Calculated properties

We ran r2SCAN+rVV10 on LuAgMg2S4 (space group Cmmm) and found that its rigidity modulus is 38 GPa and its tensile modulus is 99 GPa.